## amorphous HfO2 with 6.7 OH per nm², reaction O-H* + HfCl4 → O-HfCl3* + HCl at a full inhibitor layer of acetylacetone (enol) (bound by Hacac + OH* → C5H7O2* + H2O; 3.3 per nm²), 1.19 nm² cell, gas at 10 Pa
transition-state theory on ωB97M-V//r²SCAN+rVV10 results
remark: not checked against measurements; from a constrained structure, not a true saddle; one patch of a glass that a learned potential made; the top may be a constrained point on the way into the layer; with estimated vibrations
log10 of the surface reaction rate constant relative to the adsorbed state, k in s⁻¹, T = 250 °C: 7.6

## amorphous SiO2 with 4.1 OH per nm², reaction O-[C8H11O2Si]* + HfCp(NMe2)3 → O-Hf(C5H5)(NMe2)2* + [C8H11O2Si]NMe2 (HfCp(NMe2)3 = (cyclopentadienyl)tris(dimethylamido)hafnium) at a full inhibitor layer of trimethoxy(phenyl)silane (bound by SiPh(OMe)3 + H* → SiC8H11O2* + CH4O; 2.1 per nm²), 1.45 nm² cell, gas at 10 Pa
transition-state theory on rev-vdW-DF2//r²SCAN+rVV10 results
remark: not checked against measurements; one patch of a glass that a learned potential made; the slab has a lower form; with estimated vibrations
log10 of the surface reaction rate constant relative to the adsorbed state, k in s⁻¹, T = 250 °C: -17.1

## amorphous Si3N4 film surface with NH2 and NH site densities of 4.3 and 4.3 nm⁻², respectively, reaction N-H* + Hf(MeCp)2Me2 → N-Hf(MeCp)Me2* + MeCpH (Hf(MeCp)2Me2 = dimethylbis(methylcyclopentadienyl)hafnium), 2.33 nm² slab cell, gas phase at 10 Pa
transition-state theory on rev-vdW-DF2//r²SCAN+rVV10 results
remark: this method missed its lab check on sticking probabilities; its edge-sharing tetrahedra may be unusually reactive; one patch of a glass that a learned potential made; the slab has a lower form; with estimated vibrations
log10 of the surface reaction rate constant relative to the adsorbed state, k in s⁻¹, T = 250 °C: -6.4

## pristine Ru(0001), reaction [C4H7O]* + Hf(NMe2)4 → NMe2* + [C4H7O]Hf(NMe2)3* (Hf(NMe2)4 = tetrakis(dimethylamido)hafnium) at a full inhibitor layer of butanal (bound by butanal → C4H7O* + ½ H2; 3.8 per nm²), 1.57 nm² slab cell, gas phase at 10 Pa
transition-state theory on optB88-vdW//r²SCAN+rVV10 results
remark: not checked against measurements; from a constrained structure, not a true saddle; with estimated vibrations
log10 of the surface reaction rate constant relative to the adsorbed state, k in s⁻¹, T = 250 °C: -4.5

## bare W(110), reaction HfCpCl3 → Hf(C5H5)Cl2* + Cl* (HfCpCl3 = trichloro(cyclopentadienyl)hafnium) at a full inhibitor layer of acetylacetone (enol) (bound by Hacac → C5H7O2* + ½ H2; 2.7 per nm²), 1.48 nm² cell, gas at 10 Pa
transition-state theory on optB88-vdW//r²SCAN+rVV10 results
remark: not checked against measurements; from a constrained structure, not a true saddle; with estimated vibrations
log10 of the surface reaction rate constant relative to the adsorbed state, k in s⁻¹, T = 250 °C: -5.2

## amorphous Al2O3 with 7.2 OH per nm², reaction Ru(tmm)(CO)3 → Ru(tmm)(CO)2* + CO (Ru(tmm)(CO)3 = tricarbonyl(trimethylenemethane)ruthenium) at a full inhibitor layer of bis(dimethylamino)dimethylsilane (bound by SiMe2(NMe2)2 + H* → SiC4H12N* + C2H7N; 1.8 per nm²), 1.11 nm² cell, gas at 10 Pa
transition-state theory on HSE06-D3(BJ)//r²SCAN+rVV10 results
remark: not checked against measurements; from a constrained structure, not a true saddle; one patch of a glass that a learned potential made; the slab has a lower form; with estimated vibrations
log10 of the surface reaction rate constant relative to the adsorbed state, k in s⁻¹, T = 250 °C: -11.6

## bare TiN(100), reaction AlHMe2 → C2H6Al* + H* (by C-H scission, with the H going to the surface's N; AlHMe2 = hydridodimethylaluminium), 1.16 nm² cell, gas at 10 Pa
transition-state theory on optB88-vdW//r²SCAN+rVV10 results
remark: r2SCAN+rVV10 missed its lab check on sticking probabilities; with estimated vibrations
log10 of the surface reaction rate constant relative to the adsorbed state, k in s⁻¹, T = 250 °C: -1.5